Computed values

Formula; Symmetry; System; Method; Remark; Result
otherwise H-passivated (110) surface of Si; -; band of the Si-H stretch of SiH3 bonded to Si (2 modes per cell) at the reacting site after the step Si2H6(g) → Si2H5* + H* (at two bonded surface atoms (bare Si and bare Si)), 1.3 nm² surface cell; rev-vdW-DF2; the product may have lower forms; harmonic wavenumber (intensity-weighted mean) 2137 cm-1
alpha-quartz silicon(IV) oxide; P3₂21; fluorine replacing oxygen neighboring a missing silicon atom, charge -2, C1 symmetry, local vibrational mode: the only one, mainly a stretch of Si-F, in a phonon gap; HSE06 at r2SCAN's lattice; its lab check passed, but had no case like this; harmonic wavenumber 980 cm-1